First-principles data

When Sr2CaO2I2 (space group C2/m) is calculated with DFT-PBEsol (remark: without LO-TO splitting), the highest zone-center phonon is 468 cm-1.
We ran SevenNet-0 (machine-learned potential) on HfMn2Sb2 (space group I4/mmm) (remark: without LO-TO splitting) and found that its highest zone-center phonon is 224 cm-1.
When InAl5NAs5 (space group Pmm2) is calculated with GFN1-xTB (tight binding) (remark: without LO-TO splitting), the highest zone-center phonon is 422 cm-1.
We ran DFT-PBEsol on CdCoNi2 (space group P4/mmm) (remark: without LO-TO splitting) and found that its highest zone-center phonon is 267 cm-1.